{"formula": "Ta-Mo compound TaMo5", "sg": "P2/m", "xc": "HSE12s", "volume per atom [Å3/atom]": 15.7}
{"formula": "strontium silver lead chloride SrAg2PbCl6", "sg": "R-3", "xc": "PET-OMat-S (machine-learned potential)", "Hill shear modulus [GPa]": 5.37, "aggregate Young's modulus Y (VRH) [GPa]": 15.03, "C11 [GPa]": 32.52, "C12 [GPa]": 19.21, "C13 [GPa]": 21.08, "C33 [GPa]": 39.60}
{"formula": "lead magnesium tin selenide Pb2MgSnSe4", "sg": "P2/m", "case": "under uniaxial strain of +0.75% in the [010] direction", "xc": "HSE06", "calculated band gap [eV]": 0.23}
{"formula": "strontium magnesium oxide SrMg3O4", "sg": "Pm-3m", "xc": "HSE06", "D_calc [g/cm^3]": 3.938, "⟨dNN⟩ [Å]": 2.279, "a [Å]": 4.558, "average distance from the Mg site to its 6 nearest neighbors [Å]": 2.279}